Calculated properties

DFT (r2SCAN) predicts that orthorhombic CoGa$_{3}$Rh$_{4}$ (Pmmm) has a maximum spin moment within an atomic sphere of 2.17 Bohr magnetons.
DFT (r2SCAN) gives tetragonal B$_{2}$Co$_{9}$Ge$_{4}$ (I$\bar{4}$2m) a magnitude of e²qQ/h at the B site of 0.748 MHz and a highest zero-field quadrupole resonance frequency of the B nuclei of 0.388 MHz.
DFT (r2SCAN) predicts that tetragonal Rh$_{2}$SiZn (P4/mmm) has a principal component of the electric field gradient at the rhodium site of 1.70 ×10²¹ V/m², an electric field gradient asymmetry η at the rhodium nucleus of 0.00, a principal component of the electric field gradient at the zinc site of 0.57 ×10²¹ V/m², an electric field gradient asymmetry η at the zinc nucleus of 0.00, a magnitude of e²qQ/h at the Zn site of 1.67 MHz and a highest zero-field quadrupole resonance frequency of the Zn nuclei of 0.501 MHz.
DFT (r2SCAN) predicts that tetragonal Al$_{2}$MnNiPt$_{2}$Ti$_{2}$ (P$\bar{4}$m2) has a 400–700 nm absorption cross section per volume of a sphere in water in the small-particle limit of 8.3 μm²/μm³ and a 700–1350 nm absorption cross section per volume of a sphere in water in the small-particle limit of 4.0 μm²/μm³.
r²SCAN shifted to the HSE06 gap gives orthorhombic GdO$_{16}$V$_{4}$Y$_{3}$ (C222) an absorption threshold for vertical transitions at α = 1 μm⁻¹ of 4.83 eV, a computed offset of the absorption onset above the band gap of 0.35 eV, an absorption threshold for vertical transitions at α = 10 μm⁻¹ of 5.23 eV, a direct absorption coefficient at 589 nm of 0.00 per μm and an ideal PCE at 0.5 μm absorber thickness (direct transitions only) of 0.0 %.
r²SCAN + spin-orbit coupling gives Ba3Te2Se (Immm) a valence-band spin splitting Δ$_{v}$ of 0.00 meV, a k-linear spin-splitting coefficient of the valence band of 0.00 eV Å, an energy separation of the spin-split conduction bands of 0.00 meV and a SOC-induced spin-splitting parameter α (conduction band) of 0.00 eV Å.
hybrid DFT (HSE06) gives monoclinic O$_{10}$Tm$_{3}$U$_{2}$ (C2/m) (remark: 4f levels left out) a computed E$_{gap}$ of 1.60 eV.
DFT (r2SCAN) predicts that YHfRu2 (Fm-3m) has a formation energy of -0.55 eV atom⁻¹.
r²SCAN+rVV10 predicts that monoclinic BrINa (C2/m) has an effective mass of holes in the b direction of 0.44 m₀ and an effective mass of holes at 30° to the c-axis of 41 m₀.
DFT (r2SCAN) predicts that rhombohedral F$_{6}$MgSn (R$\bar{3}$) has an in-plane (ab) electron effective mass of 0.70 m₀ and a m$_{e}$* along c of 0.65 m₀.
DFT (r2SCAN) gives Ti2MnNi2Al5 (P4/mbm) a net magnetization of 0.00 μB/atom.
DFT (r2SCAN) gives tetragonal Ca$_{2}$Ga$_{3}$GeIr$_{4}$ (P$\bar{4}$m2) a principal component of the electric field gradient at the calcium site of 0.10 ×10²¹ V/m², an electric field gradient asymmetry η at the calcium nucleus of 0.68, a magnitude of e²qQ/h at the Ca site of 0.100 MHz, a highest zero-field quadrupole resonance frequency of the Ca nuclei of 0.020 MHz, a principal component of the electric field gradient at the germanium site of -1.89 ×10²¹ V/m² and an electric field gradient asymmetry η at the germanium nucleus of 0.00.
DFT (r2SCAN) gives EuCuTeO6 (P-31c) a maximum spin moment within an atomic sphere of 6.00 Bohr magnetons and an energy difference E$_{non}$-AM − E$_{AM}$ between the most stable non-altermagnetic and altermagnetic orders of -10 meV per magnetic atom.
DFT (r2SCAN) predicts that tetragonal Hf$_{2}$Rh$_{2}$Sn (P4/mbm) has a ρ × λ (worst axis) of 36.7 ×10⁻¹⁶ Ω m².
DFT (r2SCAN) predicts that monoclinic Al$_{4}$Mn$_{3}$Rh (P2/m) has a ρ × λ (worst axis) of 24.7 ×10⁻¹⁶ Ω m².
DFT (r2SCAN) gives orthorhombic AlAu$_{6}$Mg$_{5}$ (Immm) an unscreened free-carrier plasma energy ħω_p of 7.75 eV, a smallest eigenvalue of the unscreened plasma frequency tensor of 7.28 eV, an energy of the lowest plasmon mode of 14.83 eV, a −ε$_{1}$/ε$_{2}$ at 633 nm of 1.8, a total solar absorptance of an opaque surface of 16 % and a daylight transmittance of a 10 nm film of 20 %.